{"formula": "ordered Cd0.75Zn0.25Se", "sg": "Amm2", "xc": "hybrid DFT (HSE06)", "remark": "without LO-TO splitting", "top zone-centre optical mode [cm-1]": 193}
{"formula": "Cu2KRbSe2", "sg": "P-3m1", "xc": "optPBE-vdW", "remark": "without LO-TO splitting", "top zone-centre optical mode [cm-1]": 167}
{"formula": "MoTa5", "sg": "P4/mmm", "xc": "DFT (PBEsol)", "remark": "without LO-TO splitting", "top zone-centre optical mode [cm-1]": 212}
{"formula": "SnSrP2O8", "sg": "P-3", "xc": "DFT (r2SCAN)", "remark": "without LO-TO splitting", "top zone-centre optical mode [cm-1]": 1179}